vacancy-ordered double perovskite cesium hexaiodotellurate (111), 20.1 Å slab
functional: HSE06@PBE
calculated minimum direct band gap: 1.947 eV

In2PAs (R3m), neutral In vacancy (next to 1 As and 3 P), 28-atom cell
functional: hybrid DFT (HSE06)
calculated largest energy gap near the Fermi level: 0.395 eV
calculated gap between the highest occupied and lowest unoccupied levels: 0.110 eV
maximum local spin moment: 0.187 Bohr magnetons

Ca3BN3 (P4/mmm), (110) surface, 12.5 Å film
functional: revPBE+D3(BJ)
calculated energy gap: 0.77 eV

InAlO3 (#161)
functional: DFT (PBE)
effective mass of electrons: 0.27 m_0

Ge5SiN8 (#6), aluminum at the germanium position (site 1 of 5), site fraction 1/10
functional: DFT (LDA)
remark: doubtful: it includes the strain energy of another functional's geometry
substitutional energy: -1.58 eV

Ni6GaSi (P4/mmm)
functional: DFT (PBEsol)
lattice constant a: 3.496 Å
c-axis length: 6.989 Å

IrPtNi2Si4 (#6)
functional: DFT (PBEsol)
ΔE_f: -0.68 eV/atom

InGaSbAs (P3m1), (11-20) surface, 4.3 Å film
functional: DFT (PBEsol)
ionization potential: 5.24 eV

Si2SnGe (110) (#123), 10.9 Å slab
functional: DFT (r2SCAN)
electronic density of states near the Fermi level (within about 0.2 eV): 0.385 states/eV per atom

Cu2O (Pn-3m), (111) surface, 9.8 Å film
functional: DFT (PBEsol)
electron affinity: 4.35 eV
measured: Cu2O (Pn-3m): electron affinity = 3.1 eV (approximate value)

CsCl-type BeNi (110), 11.0 Å slab
functional: DFT (PBEsol)
average nearest-neighbour interatomic distance: 2.216 Å
vertical distance between the film's topmost and bottommost nuclei: 9.249 Å
shortest interatomic contact: 2.183 Å

L10 CoPt (110) (#123), 9.4 Å slab
functional: DFT (PBE)
total magnetic moment per atom: 1.16 μB per atom

palladium diselenide (#61), neutral selenium-on-palladium antisite, 24-atom supercell, Se-rich conditions
functional: DFT (r2SCAN)
remark: doubtful: it includes the strain energy of another functional's geometry
formation energy E_f: 1.68 eV

CdSnS2 (110) (#123), 8.4 Å slab
functional: DFT (PBEsol)
average nearest-neighbour interatomic distance: 2.697 Å
vertical distance between the film's topmost and bottommost nuclei: 5.589 Å
shortest interatomic contact: 2.608 Å

Ag3Co3Sn2 (#166), neutral tin monovacancy, periodic cell with 32 atoms
functional: DFT (PBE)
mean radial displacement of the defect's first coordination shell (positive outward): -0.029 Å
maximum displacement of a host atom from its unrelaxed position: 0.500 Å

Ba4HgCdSn2 (10-10) (#166), 3.5 Å slab
functional: HSE06+D3(BJ)-ATM
electron work function: 2.67 eV